LDA run on AgZn2InSe4 (Pm), -3.6% biaxial strain in the (001) plane finished: longest distance from In to its first shell of neighbours = 2.591 Å, strain normal to the (001) plane = 4.166 %
PBEsol run on AuCuIn2O4 (C2/m), -2.4% uniaxial strain along [100] finished: longest distance from In to its first shell of neighbours = 2.188 Å, mean transverse strain = 1.077 %
r²SCAN run on In2GaAsSb2 (Imm2) finished: longest distance from In to its first shell of neighbours = 2.836 Å
r²SCAN run on In6PAs2Sb3 (Cm), -1% biaxial strain in the (100) plane finished: longest distance from In to its first shell of neighbours = 3.194 Å, strain normal to the (100) plane = 0.692 %